Calculated properties

Crystal  Symmetry  System  Functional  Magnetic moment per atom [μ_B/atom]  experiment
Mn₂Fe₅Al intermetallic  #139  (100) surface, thickness t = 5.8 Å  DFT-HSE06  2.64  -
MnAl₂ intermetallic  #70  (010) surface, thickness t = 5.9 Å  DFT (LDA)  0.71  -
Nb₃ReSe₈ (niobium rhenium selenide)  #8  2D slab, 2L  HSE06+D3(BJ)  0.17  -
Cs₂CrF₆ (cesium chromium fluoride)  #225  -  DFT-PBEsol  0.22  -
MgMnP (magnesium manganese phosphide)  #129  (100) surface, thickness t = 3.7 Å  DFT (LDA)  1.25  -
ZrTiVSe₆ (zirconium titanium vanadium selenide)  #8  -  DFT (LDA)  0.09  -
Fe₅Ge₃ (iron germanide)  #229  -  WC  0.49  Fe5Ge3 (B8_2, P63/mmc): saturation moment per atom = 1 μB (0 K)
Zn₂Cr₃O₈ (zinc chromium oxide)  #12  (100) surface, thickness t = 9.5 Å  rMS-RPBEl  0.46  -